Simulation summary

r²SCAN gives CuFeO(OH)$_2$F [Cc, #9] a volume of 8.5 Å³ per atom.
PBE gives Cs$_2$RbGdI$_6$ [R3, #146] a net moment of 0.70 μB per atom.
r2SCAN+U predicts that BaLaFeO$_3$ [R$\bar{3}$m, #166] has a volume of 19.2 Å³ per atom.
rev-vdW-DF2 gives CdZnS$_2$Cl [P$\bar{3}$m1, #164] a calculated least direct gap of 0.42 eV.
r2SCAN+D4 predicts that Hg$_3$AsSe$_4$I [P6$_3$mc, #186] has a net moment of 0.00 μB per atom.
HSEsol gives K$_2$AgP [Cmcm, #63] a calculated least direct gap of 1.86 eV, a density of 3.28 g/cm³ and an energy above competing phases of -41 meV/atom.
r²SCAN predicts that La3Au4Si4 [Immm] has a density of 9.20 g/cm³, an energy above competing phases of -10 meV/atom, a cohesive energy of 4.86 eV/atom and a states at Fermi level of 0.36 per eV per atom.
r²SCAN predicts that Ba$_2$BiPaO$_6$ [Fm$\bar{3}$m, #225] has a volume of 17.9 Å³ per atom.